Calculated properties

r2SCAN+rVV10 run on a-Si14.8La13.7Al8.5O63 (remark: a learned potential made the glass) finished: Cahill-Watson-Pohl minimum thermal conductivity at T = 300 K = 0.93 W/(m K), glass-limit thermal conductivity from Cahill's formula for T ≫ ΘD = 1.0 W/(m K), longitudinal sound velocity = 5.26 km s⁻¹, shear wave speed = 2.76 km s⁻¹
r2SCAN+rVV10 run on a-Ta18.7Si11.5O69.8 (remark: a learned potential made the glass) finished: Cahill-Watson-Pohl minimum thermal conductivity at T = 300 K = 0.77 W/(m K), glass-limit thermal conductivity from Cahill's formula for T ≫ ΘD = 0.82 W/(m K), longitudinal sound velocity = 4.04 km s⁻¹, shear wave speed = 2.34 km s⁻¹
r2SCAN+rVV10 run on amorphous Si0.68Ca0.32O1.68 (remark: a learned potential made the glass) finished: Cahill-Watson-Pohl minimum thermal conductivity at T = 300 K = 1.0 W/(m K), glass-limit thermal conductivity from Cahill's formula for T ≫ ΘD = 1.2 W/(m K), longitudinal sound velocity = 5.67 km s⁻¹, shear wave speed = 3.17 km s⁻¹
r2SCAN+rVV10 run on amorphous Zn74In13W13 oxide (remark: a learned potential made the glass) finished: Cahill-Watson-Pohl minimum thermal conductivity at T = 300 K = 0.87 W/(m K), glass-limit thermal conductivity from Cahill's formula for T ≫ ΘD = 0.96 W/(m K), longitudinal sound velocity = 4.75 km s⁻¹, shear wave speed = 2.31 km s⁻¹